monoclinic LiCu6Al3 (space group #11); r2SCAN; bulk modulus K: 116 GPa
cubic NbSn(2 0 1) slab (space group #198); r2SCAN; work function φ: 4.3 eV
thortveitite-type Sc2Ge2O7 (space group #12); HSEsol; calculated bandgap: 6.4 eV
monoclinic Ag2InGaTe2Se2 (space group #5); r2SCAN, without spin-orbit coupling, over all directions; CBM effective mass: 0.09 m₀
tetragonal Cu16Fe7PdSn8Se32 (space group #121); r2SCAN (remark: the magnetic order is undecided); magnetic moment per atom: 0.2 μ_B/atom
tetragonal NdBiOS2 (space group #129); r2SCAN+rVV10; volume per atom: 22 Å³/atom
Ba2La4CuPtO10 (space group Cmmm); HSE06 (remark: the magnetic order is undecided); magnetic moment per atom: 0.1 μ_B/atom
orthorhombic Cu2ZnIn2S5(1 0 1) slab (space group #20); r2SCAN; γ_surf: 0.5 J m⁻²
τ-boride Co20Al3B6(1 0 0) slab; r2SCAN; γ_surf: 2.6 J m⁻²
triclinic BiNiO(AsO4) (space group #2), (0 0 1) slab; r2SCAN+U+rVV10; γ_surf: 0.9 J m⁻²
cubic Ti3AlC4 (space group #221), iron interstitial; r2SCAN; ΔV_rel(Fe_i): 16.4 Å^3; change in total magnetic moment of the cell on adding one Fe atom: 1.56 Bohr magnetons
cubic Sc3GaO6 (space group #206); r2SCAN; magnetic moment per atom: 0.0 μ_B/atom
rhombohedral GaSbTe2 (space group #160); r2SCAN+rVV10; modulus of rigidity (G): 11 GPa; Young modulus: 28 GPa
orthorhombic LuScO3 (space group #73); HSE06; calculated bandgap: 5.7 eV
triclinic LiAg23S8F8 (space group #1); r2SCAN; magnetic moment per atom: 0.0 μ_B/atom
hexagonal InTaS2 (space group #187); r2SCAN+rVV10; modulus of rigidity (G): 34 GPa; Young modulus: 86 GPa
tetragonal CuGa3As2Te2 (space group #115); r2SCAN; modulus of rigidity (G): 36 GPa; Young modulus: 90 GPa
Ga2Sb2Te5 (space group P-3m1); rev-vdW-DF2; crystal density: 5.83 g/cc; energy above the lowest-energy combination of other phases: 113 meV atom⁻¹; N(E_F): 0.41 per eV per atom
triclinic LaCuW2O8 (space group #2), niobium incorporated on the tungsten sublattice; r2SCAN, against HSE06's band edges; deepest defect level measured from the nearest band edge: 0.57 eV; acceptor ionisation energy (E_A − E_V): 0.57 eV; classical capture barrier height in the configuration coordinate diagram: 1.66 eV; acceptor-related emission peak energy: 1.69 eV
orthorhombic Ge2ON2 (space group #36); r2SCAN+rVV10; crystal density: 4.62 g/cc; cohesion energy: 4.81 eV per atom
Magnéli phase Ti6O11 (space group #2); r2SCAN (remark: the magnetic order is undecided); magnetic moment per atom: 0.1 μ_B/atom
tetragonal ZnBeTe2(1 1 2) slab (space group #115); the study of adsorption in HSE06+D4 (starting from r2SCAN+rVV10's structures); CO adsorption energy (HSE06+D4): -0.88 eV
BiMn2O6 (space group P-31m); r2SCAN; modulus of rigidity (G): 88 GPa; Young modulus: 224 GPa
Ra5V3O12F (space group P63/m); r2SCAN+rVV10; E_f: -3.2 eV per atom